First-principles data

[rev-vdW-DF2] amorphous SiO2 with 4.1 OH per nm², band of the twist of CH2 bonded to C and N (mixed with the rock of CH3 bonded to C; the lower in wavenumber of 2 such; one mode per cell) at the reacting site before the step (O)2Hf(NEtMe)2* + H2O → (O)2Hf(NEtMe)(OH)* + HNEtMe (earlier: Hf(NEtMe)4 binds at O-H and loses NEtMe as HNEtMe, then the grafted group loses NEtMe as HNEtMe to another O-H), 1.5 nm² cell (remark: such values missed their lab check in r2SCAN+rVV10; one small patch, and a learned potential made the glass): harmonic wavenumber = 1247 cm-1